{"formula": "Tl2GeTeO6", "sg": "R3, rhombohedral", "xc": "an optimally tuned hybrid with spin-orbit coupling", "computed bandgap energy [eV]": 4.0}
{"formula": "Ga7CuSi8O28", "sg": "P1, triclinic", "case": "non-spin-polarized", "xc": "DFT (r2SCAN)", "ρ_calc [g/cc]": 4.23, "cohesive energy per atom [eV atom⁻¹]": 5.65}
{"formula": "Ho-Al compound HoAl3", "sg": "Pm-3m, cubic", "xc": "DFT (r2SCAN)", "rigidity modulus [GPa]": 73, "E [GPa]": 171}
{"formula": "Mn-Ni compound Mn2Ni", "sg": "Pnma, orthorhombic", "case": "(0 1 3)-oriented surface", "xc": "DFT (r2SCAN)", "work function [eV]": 4.5}
{"formula": "Sc-Mo compound ScMo", "sg": "P4/nmm, tetragonal", "case": "face: (1 1 0)", "xc": "DFT (r2SCAN)", "surface energy γ of the (110) face with its energetically favored termination [J m-2]": 1.71}
{"formula": "Ga3CuAs2Te2", "sg": "P-4m2, tetragonal", "case": "(0 0 1)-oriented surface", "xc": "r²SCAN+rVV10", "remark": "may be polar", "surface energy γ [J m-2]": 1.1}
{"formula": "Zr-Cu-In compound Zr2Cu2In", "sg": "P42/mnm, tetragonal", "case": "(1 0 1)-oriented surface", "xc": "DFT (r2SCAN)", "work function [eV]": 4.1}
{"formula": "Ca2Mg2NiAs3 (calcium magnesium nickel arsenide)", "sg": "P63/mmc, hexagonal", "xc": "DFT (r2SCAN)", "compression modulus [GPa]": 63}
{"formula": "Cs2RuO4 (cesium ruthenium oxide)", "sg": "Pnma, orthorhombic", "xc": "DFT (r2SCAN)", "atomic volume [Å3/atom]": 23}
{"formula": "AgCuGa2O4 (silver copper gallium oxide)", "sg": "P-6m2, hexagonal", "xc": "DFT (r2SCAN)", "conduction-band density of states effective mass [mₑ]": 0.49, "valence-band DOS effective mass [mₑ]": 10.18, "closest approach in energy of the next band to the lowest conduction band in the vicinity of the CBM [eV]": 1.65, "minimum directional electron effective mass [mₑ]": 0.37, "largest principal value of the conduction-band effective mass tensor [mₑ]": 0.58, "abs(E_c↑ − E_c↓) [eV]": 0.00}
{"formula": "SrZnS2O6", "sg": "P21/c, monoclinic", "case": "(0 1 1)-oriented surface, slab: large", "xc": "the study of adsorption in HSE06 (starting from r²SCAN's structures)", "E_ads of CO (HSE06) [eV]": -0.32}
{"formula": "Mg16SbS15", "sg": "Fmm2, orthorhombic", "case": "(1 3 1)-oriented surface", "xc": "DFT (r2SCAN)", "surface energy γ [J m-2]": 0.7}
{"formula": "Cu2MgSiSeS3", "sg": "Cm", "xc": "hybrid DFT (HSE06)", "computed direct gap E_g^dir [eV]": 2.68, "ρ_calc [g/cc]": 3.74, "ΔE vs. competing phases [meV per atom]": 7}
{"formula": "Al2SrTe2Se2", "sg": "Cccm, orthorhombic", "xc": "r²SCAN+rVV10", "compression modulus [GPa]": 31}
{"formula": "AlB2-type NbB2", "sg": "P6/mmm, hexagonal", "xc": "RPA on RPBE's orbitals, for r²SCAN+rVV10's lowest face", "RPA surface energy [J m-2]": 2.15}
{"formula": "pyrochlore Sn2Bi2O7", "sg": "Fd-3m, cubic", "case": "(4 1 1)-oriented surface", "xc": "DFT (r2SCAN)", "surface energy γ [J m-2]": 1.4}
{"formula": "LiSnTe2", "sg": "C2/c", "case": "(22-1) surface", "xc": "DFT (r2SCAN)", "work function [eV]": 4.6}
{"formula": "La-Mg-Bi compound La3MgBi5", "sg": "P63/mcm, hexagonal", "xc": "DFT (PBEsol)", "net magnetization [μB per atom]": 0.0}
{"formula": "Co13Pt2", "sg": "P-1", "xc": "DFT (r2SCAN)", "maximum atomic magnetic moment μ_max [Bohr magnetons]": 2.10, "saturation magnetization [T]": 1.75, "abs((N_↑ − N_↓)/(N_↑ + N_↓)) at E_F [%]": 67, "energy of the lowest non-ferromagnetic order relative to the ferromagnetic state [meV per magnetic atom]": 63}
{"formula": "NbMo", "sg": "Pm-3m", "xc": "DFT (r2SCAN)", "atomic volume [Å3/atom]": 17}
{"formula": "Y7Cu16CoO32", "sg": "P1", "xc": "r²SCAN+U", "remark": "the magnetic order is undecided", "net magnetization [μB per atom]": 0.1}
{"formula": "Al2BiP (aluminum bismuth phosphide)", "sg": "I-42d, tetragonal", "case": "carbon interstitial defect", "xc": "r²SCAN+rVV10, against HSE06's band edges", "depth of the donor charge transition level from the CBM [eV]": 1.21, "acceptor ionization energy ΔE_A from the valence band edge [eV]": 0.91, "deepest defect level measured from the nearest band edge [eV]": 0.55}
{"formula": "Fe2Ni5Ga", "sg": "Fmmm", "xc": "DFT (r2SCAN)", "compression modulus [GPa]": 197}
{"formula": "Zr3SnO8 (zirconium tin oxide)", "sg": "P1, triclinic", "case": "(1 -1 1)-oriented surface", "xc": "DFT (r2SCAN)", "surface energy γ [J m-2]": 1.4}